Calculated properties

Task: estimate the r2SCAN+U result for La2NiRhO6 (space group C2/m).
Answer: La 5d PDOS at E_F (states/eV/La atom) 0.017, La 4f PDOS at E_F (states/eV/La atom) 0.004, Ni 3d PDOS at E_F (states/eV/Ni atom) 0.027, Rh 4d PDOS at E_F (states/eV/Rh atom) 0.43 and O 2p PDOS at E_F (states/eV/O atom) 0.045